First-principles data

According to HSE06, In$_2$Ga$_2$NSb$_3$ (Pmm2, No. 25) has a calculated bandgap of 0.00 eV.
According to HSE06, rubidium cadmium hydride (Rb$_3$CdH$_5$) (I4/mcm, No. 140) (at the lattice parameters of Cs$_3$CdH$_5$) has a calculated bandgap of 4.21 eV.
According to TASK, zinc molybdenum nitride (ZnMoN$_2$) (P6$_3$/mmc, No. 194) (-0.5% (0001) biaxial strain) has a calculated bandgap of 0.63 eV.
According to HSE06, Ba$_3$OS$_2$ (P$\bar{3}$m1, No. 164) (ε_[1$\bar{1}$00] = +0.8%, uniaxial) has a calculated bandgap of 3.06 eV.
According to LDA, Rh3Al5 (Cmm2) has a calculated bandgap of 0.00 eV.
At the HSEsol level, magnesium cadmium zinc oxide (MgCdZnO$_3$) (R3m, No. 160) shows a calculated bandgap of 2.00 eV.
According to r2SCAN, MgCuF4 (P21/c) (on the lattice of MgAgF4) (remark: doubtful: two programs disagree under PBEsol) has a calculated bandgap of 1.68 eV.
At the optB88-vdW level, SnPb$_3$STe$_3$ (Pmm2, No. 25) shows a calculated bandgap of 0.23 eV.
At the HSE03 level, barium arsenide (Ba$_2$As) (I4/mmm, No. 139) shows a calculated bandgap of 0.00 eV.
Experimentally, ZnO (F-43m) has a band gap of 3.27 eV (zinc blende). At the GW (G0W0@LDA) level, zinc-blende ZnO shows a calculated bandgap of 2.27 eV.
At the HSE06 level, Fe$_2$Co$_3$Pd intermetallic (P4mm, No. 99) (at the lattice parameters of Fe$_2$Co$_3$Ni) (remark: doubtful: the cell isn't fully relaxed) shows a calculated bandgap of 0.00 eV.
At the r2SCAN level, YNi$_2$Zn intermetallic (R$\bar{3}$m, No. 166) shows a calculated bandgap of 0.00 eV.